First-principles data

crystal  symmetry  system  method  remark  result
dissociation of gaseous In(OH2) into In and H2O  -  -  B2GP-PLYP-D3(BJ)//ωB97X-D3(BJ)  not checked against measurements  bond dissociation energy at 0 K 0.13 eV
clean (110) surface of molybdenum  -  C atom (bonded to 3 H and C) of intact adsorbed butanal, coverage 0.89 per nm²  r2SCAN on r2SCAN+rVV10 geometries  -  Bader charge of C (ground state) 0.05 e
InCl3 adsorbate on a bare silicon (100) substrate, p(2×2) buckled-dimer surface  -  coverage 0.85 per nm², intact  HSE06-D3//r2SCAN+rVV10  the same calculation in r2SCAN+rVV10 missed its lab check; partly dissociated, with a bond stretched by over 18%; counts from the monomer, though the vapour can be largely dimers; at best metastable, as a reacted form is lower in r2SCAN+rVV10  adsorption energy (negative if bound) -3.60 eV
second transition state in the aqueous cleavage of the Si-O bond of Si(OSi(OH)3)F2-OSi(OH)3 (a cluster model of SiO2) by HF with H3O⁺  -  3 further explicit waters, etchant at 1 mol/L, its parts already together, associative path; at this point: H transfer  ωB97M-V/SMD//B3LYP-D4  -  Si-O Wiberg bond order (bond to the leaving group) 0.43; intrinsic atomic orbital charge on the central Si 2.04 e; intrinsic atomic orbital charge on the leaving O -0.90 e
m-zirconium oxide  -  substitutional barium impurity at the zirconium site  DD-RSH-CAM  -  distance from the Ba atom to its nearest neighbour, O (charge +2) 2.38 Å; displacement of the Ba atom from the lattice site (charge +2) 0.78 Å; distance from the Ba atom to its nearest neighbour, O (charge +1) 2.38 Å; displacement of the Ba atom from the lattice site (charge +1) 0.51 Å; distance from the Ba atom to its nearest neighbour, O (charge 0) 2.35 Å; displacement of the Ba atom from the lattice site (charge 0) 0.32 Å
tetragonal GeSi3  P-4m2  substitutional platinum impurity at the germanium site, an ordered alloy  r2SCAN with HSE06 band edges  spin-orbit coupling matters here, and is left out; less sure for a partly filled d or f shell; this method missed its lab check  transition level above valence band (+1/0) 0.25 eV; transition level below conduction band (+1/0) 0.67 eV
As⁻ production from gas-phase AsO by electron attachment with O atom loss  -  -  CCSD(T)//ωB97X-D3(BJ)  not checked against measurements  thermochemical threshold energy at 0 K 4.12 eV
LaCl3(10-10)  -  reaction La(THF)* + 3 Cl* → La vacancy + LaCl3(THF)(g) at a top La atom (originally bonded to 8 Cl), 1.96 nm² cell  ωB97M-V//r2SCAN+rVV10  not checked against measurements  desorption energy of the etch product 5.40 eV